DFT results

Formula	Space group	System	Method	Result
BaUPO₂	Cmcm, No. 63	-	r²SCAN	electron mass (along a) 0.97 m_e; electron mass (along c) 1.2 m_e; electron mass (along b) 43 m_e
V3Sb(PO4)6	P1	-	r²SCAN	bulk modulus 62 GPa
Na₂ScGaBr₆	R3, No. 146	-	r2SCAN+rVV10	theoretical least direct gap 2.70 eV
Pt₅Cu₃	R3̄m, No. 166	-	r²SCAN	mean Bader charge (Pt) -0.24 e; mean Bader charge (Cu) 0.40 e
ZrRu₂IrB	P4/mmm, No. 123	-	r²SCAN	resistivity times mean free path along worst axis 20.4 ×10⁻¹⁶ Ω m²
AgBiSn₂Se₄	P2/m, No. 10	-	r2SCAN+rVV10	formation energy -0.36 eV/atom
Ti₃Ir	Fm3̄m, No. 225	-	r²SCAN	permittivity at 633 nm (ε1) 2.6; permittivity at 633 nm (ε2) 27
SrCaCuSi₃	Fmmm, No. 69	-	r²SCAN	elastic constant (C11) 189 GPa; elastic constant (C12) 23.0 GPa; elastic constant (C13) 39.5 GPa; elastic constant (C22) 112 GPa; elastic constant (C23) 20.6 GPa; elastic constant (C33) 186 GPa
Mg₂Rh₂In₃	C2/m, No. 12	-	r²SCAN	states at the Fermi level 0.36 per eV per atom
Na₂Rh₂NpS₆	C2/m, No. 12	237Np Mössbauer spectrum	r²SCAN	isomer shift against NpAl2 (Np) -5 mm/s
LaTe₂ (lanthanum ditelluride)	P4/nmm, No. 129	-	r2SCAN+rVV10	bulk modulus 59 GPa
Ca₅In₂Ge	I4/mcm, No. 140	-	r²SCAN	mean Bader charge (Ca) 1.30 e; mean Bader charge (In) -1.93 e; mean Bader charge (Ge) -2.62 e
LaIrCN	P4/nmm, No. 129	-	r²SCAN	states at the Fermi level 0.26 per eV per atom
Sr3GeCl2	Immm	-	r²SCAN	r2SCAN gap without the coupling 0.11 eV
Nb₄GaC₃	P6₃/mmc, No. 194	-	r²SCAN	field gradient Vzz (Ga) -14.3 ×10²¹ V/m²; field gradient's asymmetry (Ga) 0.00; quadrupole coupling size (Ga) 59.1 MHz; highest NQR line (Ga) 29.6 MHz
MnV(PO₄)₂	P2₁/m, No. 11	-	r2SCAN+U	elastic constant (C11) 125 GPa; elastic constant (C12) 2.8 GPa; elastic constant (C13) 55.7 GPa; elastic constant (C22) 105 GPa; elastic constant (C23) -0.1 GPa; elastic constant (C33) 149 GPa
C₁₄H₁₈N₄Se₂	P1̄, No. 2	-	r2SCAN+rVV10	theoretical band gap 2.68 eV
BaAg₄Ge	Cmcm, No. 63	-	r²SCAN	permittivity at 633 nm (ε1) -7.2; permittivity at 633 nm (ε2) 16
LaIr₂GaP	P4/nmm, No. 129	-	r²SCAN	resistivity times mean free path along worst axis 19.1 ×10⁻¹⁶ Ω m²
NaTlZnCl₄	P2₁/m, No. 11	-	r2SCAN+rVV10	energy above hull 20 meV/atom; cohesive energy 3.06 eV/atom; density 3.99 g/cm³; formation energy with spin-orbit coupling -1.544 eV/atom
Cs2TlWF6	Fm-3m	-	r2SCAN+U	effective density of valence states at 300 K 2.9e+21 per cm³; distance to the next valence band of its spin 0.00 eV; distance to the valence top of the other spin 2.12 eV
La₁₁Cu₄Zn₉	Cmmm, No. 65	-	r²SCAN	resistivity times mean free path along worst axis 52.6 ×10⁻¹⁶ Ω m²
Nb₃WS₆	P6₃22, No. 182	-	r²SCAN	elastic constant (C11) 216 GPa; elastic constant (C12) 63.2 GPa; elastic constant (C13) 71.0 GPa; elastic constant (C33) 216 GPa; elastic constant (C44) 93.9 GPa
K2TaF7	Pnma	-	r²SCAN	electron density of states mass 17 m_e; effective density of conduction states at 300 K 1.7e+21 per cm³; distance to the next conduction band 0.00 eV; hole mass 28 m_e; hole density of states mass 17 m_e; effective density of valence states at 300 K 1.7e+21 per cm³
ordered Mg₀.₂Cd₀.₈Se	I4̄, No. 82	-	GW (G0W0@r2SCAN)	theoretical band gap 2.25 eV
La₄IrPt₃	Pmm2, No. 25	-	r²SCAN	states at the Fermi level per eV per atom of its element (La 5d) 0.79; states at the Fermi level per eV per atom of its element (La 4f) 0.076; states at the Fermi level per eV per atom of its element (Ir 5d) 0.22; states at the Fermi level per eV per atom of its element (Pt 5d) 0.11
ordered HfSe₀.₅S₁.₅	P3̄m1, No. 164	-	r2SCAN+rVV10 shifted to the HSE06 gap	theoretical onset above band gap 0.26 eV; onset of direct absorption at 10 per μm 2.59 eV; direct absorption at 589 nm 1.4 per μm; efficiency of an ideal solar cell 0.5 μm thick by direct absorption 20.1 %
CaMg₂Al₂N₄	Cm, No. 8	-	r2SCAN+SOC	r2SCAN gap with the coupling 2.81 eV
ordered AgIn₀.₅Ga₁.₅	R3̄m, No. 166	-	r²SCAN	plasma frequency 6.83 eV; rms Fermi velocity 10.0 ×10⁵ m/s; resistivity times mean free path 11.3 ×10⁻¹⁶ Ω m²; lowest plasma frequency 6.14 eV; highest plasma frequency 7.15 eV; resistivity times mean free path along best axis 10.1 ×10⁻¹⁶ Ω m²
YbCdPb	P6̄2m, No. 189	-	r²SCAN	elastic constant (C11) 71.4 GPa; elastic constant (C12) 33.3 GPa; elastic constant (C13) 36.4 GPa; elastic constant (C33) 76.1 GPa; elastic constant (C44) 28.9 GPa
C₁₄H₂₆Mo₂N₃NaO₁₇	P1, No. 1	-	r2SCAN+U+rVV10	formation energy -0.77 eV/atom
BiInTe	Pnma, No. 62	-	HSE06+SOC	mean electron effective mass 0.19 m_e